Simulation summary

B6 Ba2 Mg1 O12 (space group R-3), N on the O site (N_O), 18f lattice site located at 0.05, 0.22, 0.41 by r2SCAN with HSE06 band edges -> ZPL position for electron capture by a center of charge 0 4.63 eV, lattice relaxation energy for electron capture by the 0 charge state 1.50 eV, ⟨ħω⟩ (e⁻ capture, initial q = 0) 104 meV, lower-bound Huang-Rhys factor for capture of an electron by the defect with charge 0 14.4, configuration-coordinate crossing-point barrier for electron capture by the 0 charge state 1.63 eV, E_em (radiative e⁻ capture, initial charge 0) 3.13 eV
rock-salt MgS (space group Fm-3m), Li on the Mg site (Li_Mg), under the most favorable growth conditions for the defect by r2SCAN with HSE06 band edges (remark: further charges may be stable) -> defect formation energy at mid-gap -0.40 eV